We ran binary-encounter-Bethe (BEB) theory on Hartree-Fock orbitals with an ωB97M-V threshold on gaseous IrO2Br2 (name: dibromodioxoiridium) (remark: not checked against measurements; its ionization threshold is unsure; Hartree-Fock's electronic state may differ from DFT's) and found that its peak total electron-impact ionization cross section is 13.7 Å² and its electron energy at the peak of the ionization cross section is 78 eV.
We ran binary-encounter-Bethe (BEB) theory on Hartree-Fock orbitals with an ωB97M-V threshold on gaseous HfCl3(OiPr) (name: trichloro(isopropoxo)hafnium) (remark: not checked against measurements; Hartree-Fock's electronic state may differ from DFT's) and found that its peak total electron-impact ionization cross section is 21.7 Å² and its electron energy at the peak of the ionization cross section is 76 eV.